First-principles data

With r2SCAN+rVV10, we obtain for Re_5 on clean rutile TiO2(110) (lowest flat-lying form) (remark: depends on the slab's thickness) a r_min(Re-Re) within the cluster of 2.30 Å, a d_min(O_surf) of 1.91 Å, a q_B(cluster) of 2.28 e, a net spin magnetisation of the cluster by Hirshfeld partitioning of 0.9 Bohr magnetons and an adhesion energy of the cluster to the support, without cluster relaxation energy (positive = attractive) of 9.61 eV.
With r2SCAN+rVV10, we obtain for 3-atom Re cluster supported on α-cristobalite SiO2(101) with a single-silanol density of 4.9 nm⁻² (lowest heaped or upright form) (remark: may include a change of the surface itself) a r_min(Re-Re) within the cluster of 2.26 Å, a d_min(O_surf) of 2.27 Å, a q_B(cluster) of 0.14 e, a net spin magnetisation of the cluster by Hirshfeld partitioning of 3.0 Bohr magnetons and an adhesion energy of the cluster to the support, without cluster relaxation energy (positive = attractive) of 1.93 eV.
Calculations on a 3-atom Re cluster on single-layer hexagonal BN (lowest heaped or upright form) with r2SCAN+rVV10 yield a r_min(Re-Re) within the cluster of 2.17 Å, a d_min(B_surf) of 2.27 Å, a q_B(cluster) of 0.17 e, a net spin magnetisation of the cluster by Hirshfeld partitioning of 1.1 Bohr magnetons and an adhesion energy of the cluster to the support, without cluster relaxation energy (positive = attractive) of 1.55 eV.
Calculations on a 5-atom Re cluster on monolayer MoS2 (lowest heaped or upright form) with r2SCAN+rVV10 yield a r_min(Re-Re) within the cluster of 2.24 Å, a d_min(S_surf) of 2.25 Å, a q_B(cluster) of 1.51 e, a net spin magnetisation of the cluster by Hirshfeld partitioning of 0.5 Bohr magnetons and an adhesion energy of the cluster to the support, without cluster relaxation energy (positive = attractive) of 7.15 eV.